Simulation summary

rhombohedral Na4BaP2 (No. 166) was studied in an independent-particle absorption spectrum (r2SCAN+rVV10, shifted to HSE06's gap), where its photovoltaic efficiency limit for an absorber thickness of 50 nm equals 15.3 %, its birefringence (λ = 589 nm) equals 0.200, its refractive index n (λ = 589 nm) equals 3.28 and its computed optical absorption edge minus bandgap equals 0.05 eV.